- AlAuZr in P-6m2, #187: hybrid DFT (HSE06) (remark: without LO-TO splitting) highest Γ-point phonon frequency 334 cm-1
- CGaOY in R-3m, #166, -4.5% uniaxial strain along [1-100]: DFT (r2SCAN) (remark: without LO-TO splitting) highest Γ-point phonon frequency 667 cm-1
- Ca₂NbO₆Sc in R-3, #148, on the lattice of Sr2ScNbO6: DFT (PBEsol) (remark: without LO-TO splitting) highest Γ-point phonon frequency 749 cm-1
- Cd₃HgSeTe₃ in R3m, #160: DFT (PBEsol) (remark: without LO-TO splitting) highest Γ-point phonon frequency 180 cm-1
- dimanganese nitride (Mn₂N) in P6₃/mmc, #194, +3.6% biaxial strain in the (0001) plane: hybrid DFT (HSE06) (remark: without LO-TO splitting) highest Γ-point phonon frequency 595 cm-1
- S₂Sc₂Te in Immm, #71: PET-OMAD-S (machine-learned potential) (remark: without LO-TO splitting) highest Γ-point phonon frequency 324 cm-1
- NaSSbSe in R3m, #160: PET-OMAD-S (machine-learned potential) (remark: without LO-TO splitting) highest Γ-point phonon frequency 238 cm-1
- fluorite-type strontium chloride in Fm-3m, #225, -4.5% biaxial strain in the (001) plane: DFT (PBEsol) (remark: without LO-TO splitting) highest Γ-point phonon frequency 215 cm-1
- tin carbide (SnC) in P4₂/mnm, #136, +0.5% uniaxial strain along [001]: r²SCAN+D3(BJ)-ATM (remark: without LO-TO splitting) highest Γ-point phonon frequency 698 cm-1
- AuGaHfPd in F-43m, #216: vdW-DF2 (remark: without LO-TO splitting) highest Γ-point phonon frequency 105 cm-1
- O₄Pb₂Ta in I4/mmm, #139, at 2 GPa: HSE12 (remark: without LO-TO splitting) highest Γ-point phonon frequency 586 cm-1
- PdAuIn in Imma: DFT (PBEsol) (remark: without LO-TO splitting) highest Γ-point phonon frequency 221 cm-1